DFT results

Q: What does r2SCAN meta-GGA give for the (001) surface of FeRhS4 in P21/c (11.0 Å film)?
A: The ionization energy is 4.89 eV.

Q: What does GGA-PBEsol give for the InB2P2As (11-20) surface in P3m1 (t_film = 7.0 Å)?
A: The ionization energy is 4.98 eV.

Q: What does MS1 give for the Zn3S2Te (100) surface in Imm2 (t_film = 9.9 Å)?
A: The ionization energy is 5.82 eV.

Q: What does HISS give for the Ag2GaBS4 (100) surface in I-4 (t_film = 5.5 Å)?
A: The ionization energy is 6.21 eV.

Task: estimate the rVV10 result for a sheet of Sb6SeTe8 in C2/m (1 layer).
Answer: ionization energy 5.20 eV

Task: estimate the HSE12s result for the HCdOF (010) surface in Pmn21 (t_film = 11.0 Å).
Answer: ionization energy 8.29 eV

Task: estimate the HISS result for the Cs2GeCl5Br (100) surface in I4mm (t_film = 3.7 Å).
Answer: ionization energy 7.83 eV

Q: What does r2SCAN meta-GGA give for the (100) surface of CsAuTe2Se in C2/c (9.7 Å film)?
A: The ionization energy is 4.75 eV.